First-principles data

gaseous SiF2(NHMe)⁻, singlet, anion of: difluoro(methylamido)silicon | ωB97X-D3(BJ) | distance from the Si centre to the nearest ligand F atom: 1.686 Å | longest Si–F distance from the central atom to a ligand: 1.697 Å | Si–N interatomic distance: 1.790 Å | angle between two Si–F bonds: 95 degrees | smallest F–Si–N bond angle: 97 degrees | maximum bond angle θ(F-Si-N): 100 degrees
gaseous SiF3(dmp), dmp: 3-dimethylaminopropyl | PBE0-D3(BJ) | r_min(Si–F), centre to ligand: 1.602 Å | upper end of the range of central Si to ligand F distances: 1.618 Å | interatomic distance between the central silicon atom and the carbon atom of the ligand: 1.869 Å | interatomic distance between the central silicon atom and the nitrogen atom of the ligand: 2.266 Å | IAO partial charge of the central Si atom: 1.82 e | QTAIM charge on the central Si: 3.18 e
gaseous SiF3(OSiMe3)⁺, doublet, cation of: trifluoro(trimethylsiloxy)silane | ωB97X-D3(BJ) | distance from the Si centre to the nearest ligand F atom: 1.561 Å | longest Si–F distance from the central atom to a ligand: 1.575 Å | Si–O interatomic distance (central atom to ligand): 1.632 Å | smallest F-Si-F angle (at the central atom): 110 degrees | largest F-Si-F angle (at the central atom): 112 degrees | smallest F-Si-O angle (at the central atom): 106 degrees
gaseous SiF2(OSiMe3)⁺, singlet, rearranged, cation of: difluoro(trimethylsiloxo)silicon | ωB97X-D3(BJ) | minimum internuclear distance r_min(Si–F): 1.584 Å
gaseous SiF4(thf)⁺, doublet, in loosely held pieces, cation of: tetrafluoro(tetrahydrofuran)silicon | ωB97X-D3(BJ) | minimum internuclear distance r_min(Si–F): 1.557 Å | Si–O interatomic distance: 4.076 Å